According to r²SCAN, LaPd3Ga2 (space group P6/mmm, No. 191) has a L* (CIELAB colour) of 80, a CIELAB a* of -2, a yellowness (b*) of 14 and a C*ab of 14.

At the r²SCAN level, FePd3 (space group R-3m, No. 166) shows a L* (CIELAB colour) of 84, a CIELAB a* of 1, a yellowness (b*) of 1 and a C*ab of 1.

According to r²SCAN, Hf6WSb2 (space group P-62m, No. 189) has a L* (CIELAB colour) of 78, a CIELAB a* of 1, a yellowness (b*) of 2 and a C*ab of 2.

According to r²SCAN, fluorite-type LuH2 (space group Fm-3m) has a L* (CIELAB colour) of 44, a CIELAB a* of -13, a yellowness (b*) of -28 and a C*ab of 30.

According to r²SCAN, Hf2ZrIr2In3 (space group Amm2, No. 38) has a L* (CIELAB colour) of 80, a CIELAB a* of -3, a yellowness (b*) of 4 and a C*ab of 5.

According to r²SCAN, Ag4Se2S (space group C2/m, No. 12) has a L* (CIELAB colour) of 65, a CIELAB a* of -4, a yellowness (b*) of 0.00 and a C*ab of 4.

At the r²SCAN level, Ba2RhPdIn4 (space group Amm2, No. 38) shows a L* (CIELAB colour) of 75, a CIELAB a* of 3, a yellowness (b*) of 1 and a C*ab of 3.

At the r²SCAN level, LaIr3Ga4 (space group P4/mmm, No. 123) shows a L* (CIELAB colour) of 79, a CIELAB a* of -2, a yellowness (b*) of 2 and a C*ab of 3.

At the r²SCAN level, SrAu4Zn (space group C2/m, No. 12) shows a L* (CIELAB colour) of 87, a CIELAB a* of -3, a yellowness (b*) of 9 and a C*ab of 10.

At the r²SCAN level, Cu3Au-type VIr3 shows a L* (CIELAB colour) of 85, a CIELAB a* of 1, a yellowness (b*) of -4 and a C*ab of 4.

According to r²SCAN, HfCuAl2 (space group Cmcm, No. 63) has a L* (CIELAB colour) of 74, a CIELAB a* of 4, a yellowness (b*) of 0.00 and a C*ab of 4.

At the r²SCAN level, Ti2RhPd (space group P4/mmm, No. 123) shows a L* (CIELAB colour) of 76, a CIELAB a* of 2, a yellowness (b*) of 2 and a C*ab of 3.